DFT results

According to DFT (r2SCAN), LaCo2Zn (R3m, No. 160) has an energy width ΔE of the hyperbolic window of 0.00 eV and a ⟨ε_2^inter⟩ (800–2500 nm) of 31. According to DFT (r2SCAN), Nb2Ni3Ge (P6_3/mmc, No. 194) has an energy width ΔE of the hyperbolic window of 0.00 eV and a ⟨ε_2^inter⟩ (800–2500 nm) of 49. According to DFT (r2SCAN), Ca2AuIn3 (Pmm2, No. 25) has an energy width ΔE of the hyperbolic window of 0.00 eV and a ⟨ε_2^inter⟩ (800–2500 nm) of 20. At the DFT (r2SCAN) level, Ba2Pd7 (R-3m) shows an energy width ΔE of the hyperbolic window of 0.00 eV and a ⟨ε_2^inter⟩ (800–2500 nm) of 30.